tetragonal Al2Pt2Ba (P4/nmm, #129), (100) surface, 6.6 Å film
functional: r²SCAN
electron work function: 3.36 eV

tetragonal MoZr2Ge2 (P4/mbm, #127), (100) surface, 10.2 Å film
functional: HSE
electron work function: 3.96 eV

tetragonal Co2B (I4/mcm, #140), (100) surface, 9.8 Å film
functional: vdW-DF2
electron work function: 4.17 eV

MgNi4Ga3 (R-3m), (10-10) surface, 5.9 Å film
functional: HISS
electron work function: 4.07 eV

MnFeAl2 (I-4m2), (100) surface, 7.2 Å film
functional: TASK
electron work function: 4.16 eV

TaNb2 (I4/mmm), (001) surface, 14.8 Å film
functional: HISS+SOC
electron work function: 3.63 eV

hexagonal InCuLu (P-62m, #189), (10-10) surface, 18.9 Å film
functional: HSE
electron work function: 3.58 eV

NiBiTe (Pmn21), (110) surface, 12.7 Å film
functional: MS-B86bl
electron work function: 4.32 eV